DD-RSH-CAM run on zinc-blende indium arsenide, substitutional Sr impurity at the In site finished: dNN(Sr–As) at q = +1 = 2.94 Å, distance of the Sr atom from the lattice site, charge +1 = 1.30 Å, dNN(Sr–As) at q = 0 = 2.87 Å, distance of the Sr atom from the lattice site, charge 0 = 1.08 Å, dNN(Sr–As) at q = -1 = 2.89 Å, distance of the Sr atom from the lattice site, charge -1 = 0.96 Å
hybrid DFT (HSE06) run on B3 aluminum arsenide, substitutional Sr impurity at the Al site finished: dNN(Sr–As) at q = +1 = 2.92 Å, distance of the Sr atom from the lattice site, charge +1 = 1.13 Å, dNN(Sr–As) at q = 0 = 2.82 Å, distance of the Sr atom from the lattice site, charge 0 = 0.89 Å, dNN(Sr–As) at q = -1 = 2.78 Å, distance of the Sr atom from the lattice site, charge -1 = 0.42 Å